DFT results

According to hybrid DFT (HSE06), Th(AsO₄)F (space group C2/m) has a calculated band gap of 6.50 eV.
According to DFT (r2SCAN), MgNiRh₂ (space group I4̄m2) has an interband ε2 (0.5 eV) of 107, an interband ε2 (0.75 eV) of 84, an interband ε2 (1 eV) of 59, an interband ε2 (1.25 eV) of 49, an interband ε2 (1.5 eV) of 41 and an interband ε2 (2 eV) of 32.
According to r²SCAN+rVV10, Sr₈AsP₃I₄ (space group R3̄m) has a mean Bader charge (Sr) of 1.45 e, a mean Bader charge (As) of -2.02 e, a mean Bader charge (P) of -2.05 e and a mean Bader charge (I) of -0.85 e.
At the r²SCAN+rVV10 level, C₉H₁₂O₅ (space group P1̄) shows a gap slope with pressure of -67.2 meV/GPa, a calculated gap slope with log volume of 0.96 eV, a calculated least direct gap slope with log volume of 0.98 eV and a hydrostatic bulk modulus of 14.2 GPa.
According to r²SCAN+U shifted to the HSE06 gap, BiNiPtO6 (space group P42nm) has a refractive index at long wavelengths of 3.49, an electronic permittivity of 12.2, a refractive index at 589 nm of 3.26, a birefringence at long wavelengths of 0.288, a birefringence at 589 nm of 0.209 and an onset of direct absorption at 1 per μm of 1.01 eV.
According to DFT (r2SCAN), CeAgAsO (space group P4/nmm) has a states at the Fermi level per eV per atom of its element (Ce 5d) of 0.013, a states at the Fermi level per eV per atom of its element (Ce 4f) of 0.84, a states at the Fermi level per eV per atom of its element (Ag 4d) of 0.002, a states at the Fermi level per eV per atom of its element (As 4s) of 0.001, a states at the Fermi level per eV per atom of its element (As 4p) of 0.006 and a states at the Fermi level per eV per atom of its element (O 2p) of 0.001.
At the DFT (r2SCAN) level, ordered Hf₀.₅Zr₀.₅Ga₃ (space group P4/mmm) shows an absorption of a small sphere in water (400 to 700 nm) of 14 μm²/μm³ and an absorption of a small sphere in water (700 to 1350 nm) of 3.1 μm²/μm³.
At the DFT (r2SCAN) level, Ca₃Mg₂Al (space group P4/mmm) shows a field gradient Vzz (Mg) of 0.14 ×10²¹ V/m², a field gradient's asymmetry (Mg) of 0.00, a quadrupole coupling size (Mg) of 0.655 MHz, a highest NQR line (Mg) of 0.196 MHz, a field gradient Vzz (Al) of -0.76 ×10²¹ V/m² and a field gradient's asymmetry (Al) of 0.00.
At the r²SCAN+rVV10 level, Rb₂Sn₂SbP (space group P3m1) shows a volume of 34.5 Å³/atom.
At the DFT (r2SCAN) level, UIr₂Ge₂ (space group P4/nmm) shows a plasma frequency of 2.75 eV, a rms Fermi velocity of 2.88 ×10⁵ m/s, a resistivity times mean free path of 21.6 ×10⁻¹⁶ Ω m², a lowest plasma frequency of 1.62 eV, a highest plasma frequency of 3.16 eV and a resistivity times mean free path along best axis of 16.9 ×10⁻¹⁶ Ω m².
At the DFT (r2SCAN) level, In₂O(AsO₄) (space group P1̄) shows an electron mass (at 18° from [1−11]) of 0.35 m_e, an electron mass (at 20° from a) of 0.59 m_e and an electron mass (at 10° from [111]) of 4.7 m_e.
According to DFT (r2SCAN), Ti₆InSi (space group P6̄m2) has a field gradient Vzz (In) of -1.06 ×10²¹ V/m², a field gradient's asymmetry (In) of 0.03, a quadrupole coupling size (In) of 19.9 MHz, a highest NQR line (In) of 3.31 MHz, a field gradient Vzz (Si) of -0.74 ×10²¹ V/m² and a field gradient's asymmetry (Si) of 0.02.